DFT results

crystal  system  functional  shortest bond from adsorbate O to surface Ru [Å]
tBuCOOH adsorbed on bare Ru(0001)  coverage 0.99 per nm², intact  rev-vdW-DF2  2.13